Calculated properties

* ceria (CeO2), Cl substituting for O: DD-RSH-CAM (remark: this charge state isn't settled) distance from the Cl atom to its nearest neighbour, Ce (charge +1) 2.64 Å, displacement of the Cl atom from the lattice site (charge +1) 0.00 Å, distance from the Cl atom to its nearest neighbour, Ce (charge 0) 2.62 Å, displacement of the Cl atom from the lattice site (charge 0) 0.08 Å